Computed values

Co₂Li₂S₅Sn (space group C2, no. 5) by r2SCAN -> largest altermagnetic splitting between spin-up and spin-down bands 0.24 eV, avg. altermagnetic splitting ΔE_avg 0.035 eV, E(lowest non-altermagnetic order) − E(lowest altermagnetic order) 5.8 meV per magnetic atom
CaHg2 (space group I4/mmm) by r2SCAN, harmonic -> lowest Γ-point optical phonon frequency (r2SCAN, negative if imaginary) 62 cm^-1, largest vibrational wavenumber at the Brillouin-zone centre (r2SCAN, LO shift omitted) 169 cm^-1, ω_min at cell-doubling q-points (r2SCAN, negative if imaginary) 26 cm^-1, softest unstable phonon frequency calculated with the r2SCAN functional (negative, or 0 if there is none) 0 cm^-1, highest lattice vibrational frequency from the r2SCAN meta-GGA 179 cm^-1, first moment of the normalized r2SCAN phonon density of states 87 cm^-1